DFT results

r2SCAN predicts that Sn on Ga's site with added H near the interface of amorphous Al2O3 on amorphous InGa3Zn2O8 (0.7 Å into the amorphous InGa3Zn2O8 from interface 1) (remark: one site in one model; an unsure charge correction; not checked against measurements) has a binding energy of H relative to interstitial H at 5.5 Å into the amorphous InGa<sub>3</sub>Zn<sub>2</sub>O<sub>8</sub>, positive for bound, E<sub>F</sub> at the a-InGa<sub>3</sub>Zn<sub>2</sub>O<sub>8</sub> VBM of -0.12 eV and a binding energy (positive if bound) relative to interstitial H 5.5 Å into the amorphous InGa<sub>3</sub>Zn<sub>2</sub>O<sub>8</sub>, Fermi level at mid-gap of amorphous InGa<sub>3</sub>Zn<sub>2</sub>O<sub>8</sub> of -0.12 eV.